Simulation summary

When an F atom (bonded to W; F-W 1.83 Å; one of 4 alike) of intact adsorbed WF6 on monoclinic HfO$_{2}$ (-111) surface after fluorination (18.3 × 10¹⁴ F atoms/cm²) (adsorbed at an areal density of 0.76/nm²) is calculated with r²SCAN ΔSCF on r²SCAN+rVV10 geometries (remark: its lab check passed, but had no case like this; the surface is metastable, as it has a lower form; a bond of the surface opens), the F 1s binding energy (referenced to the vacuum level of the adsorbate-free surface, calibrated to one measured line) is 693.27 eV.